First-principles data

Cd2Hg3S3Se2 in Imm2, Sb substituting for Se (site 2 of 2), 1 in 6; DFT-PBEsol (remark: doubtful); substitution energy: 1.79 eV